{"compound": "Ge(111) surface with each topmost Ge atom bonded to one H atom", "system": "etch step (*Ge)GeH3 + HF(g) → *GeH + GeH3F(g) (HF breaking the last Ge-Ge back bond), in-plane cell area of 1.25 nm²", "method": "RPBE//r²SCAN+rVV10", "remark": "not checked against measurements", "reactant adsorption energy (negative if bound) [eV]": 0.00, "ΔE (separated reactants → separated products) [eV]": -0.08, "adsorbed product complex energy with respect to the isolated reactants [eV]": 0.06, "desorption energy of the gas-phase product [eV]": -0.14}
{"compound": "hydroxylated (101) surface of α-cristobalite SiO2, 4.9 OH nm⁻², all single silanols", "system": "reaction O-V(NMe2)3* + H2O → O-V(NMe2)2(OH)* + HNMe2 (co-reactant's ligand exchange; following O-H* + V(NMe2)4 → O-V(NMe2)3* + HNMe2; the grafted V is bonded to one O of the surface), surface supercell of 1.63 nm²", "method": "ωB97M-V//r²SCAN+rVV10", "remark": "not checked against measurements; the reference surface isn't in its lowest form; the reference surface relaxed to a lower form", "adsorption energy before reaction (negative if bound) [eV]": -0.53, "ΔE_rxn from the separated reactants to the separated products [eV]": -0.18, "energy change from the separated reactants to the separated products, at the energetically preferred site found [eV]": -0.41, "product-complex energy relative to the separated reactants (products adsorbed, not yet desorbed) [eV]": -0.82, "E_des of the gaseous product [eV]": 0.64}
{"compound": "(0001)-oriented β-Si3N4 covered by OH and NH species at respective areal densities of 6.0 and 6.0 per nm²", "system": "etch step (*N)2(*NH)SiF + HCl(g) → (*N)2SiClF···*NH2 (HCl adding across the Si-N back bond (to *NH)), in-plane cell area of 1.50 nm²", "method": "RPBE//r²SCAN+rVV10", "remark": "not checked against measurements; the surface is metastable, as it has a lower form", "reactant adsorption energy (negative if bound) [eV]": -0.04}